Computed values

Y5SbP4 (Immm, orthorhombic); r²SCAN; longest distance from P to its first shell of neighbours 2.914 Å